Computed values

Compound; System; Theory; Working capacity [mmol/g]
SiO2 with ATO topology at 355 K and 1.6 bar; 20% xenon in krypton, pressure swing down to 0.02 bar; VASP (rev-vdW-DF2); 0.615